Within r2SCAN+rVV10, IrPt5Se12 (space group C2/m, no. 12) is found to have a field gradient Vzz (Ir) of 12.5 ×10²¹ V/m², a field gradient's asymmetry (Ir) of 0.01, a quadrupole coupling size (Ir) of 247 MHz and a highest NQR line (Ir) of 123 MHz.
Al2HgSrBr8 (space group R-3, no. 148) was studied in r2SCAN+rVV10, where its field gradient Vzz (Hg) equals 1.03 ×10²¹ V/m² and its field gradient's asymmetry (Hg) equals 0.00.
PtNiHf4 (space group I422, no. 97) was studied in r2SCAN, where its field gradient Vzz (Hf) equals 16.0 ×10²¹ V/m², its field gradient's asymmetry (Hf) equals 1, its quadrupole coupling size (Hf) equals 1302 MHz and its highest NQR line (Hf) equals 249 MHz.
Cu9Pt2Pd (space group P4/mmm, no. 123) was studied in r2SCAN, where its field gradient Vzz (Pt) equals -0.23 ×10²¹ V/m² and its field gradient's asymmetry (Pt) equals 0.00.